* (101̄0)-oriented hexagonal intermetallic Ta₂Fe₃Co surface (P6₃/mmc), 8.1 Å thick film: PBEsol+DMFT largest lasting magnetic moment of any d shell in the paramagnetic regime 1.918 Bohr magnetons, largest equal-time local magnetic moment of any d shell 2.427 Bohr magnetons, m*/m_band 2.513
* orthorhombic intermetallic NbRhNi (Amm2): PBEsol+DMFT largest lasting magnetic moment of any d shell in the paramagnetic regime 0.095 Bohr magnetons, largest equal-time local magnetic moment of any d shell 1.739 Bohr magnetons